First-principles data

Task: estimate the PBEsol result for cobalt atoms randomly occupying copper lattice sites in copper dialuminide in I4/mcm (2.9 per 100 lattice sites, or 9% of the Cu sites).
Answer: density of states at the Fermi level 0.37 states/(eV atom)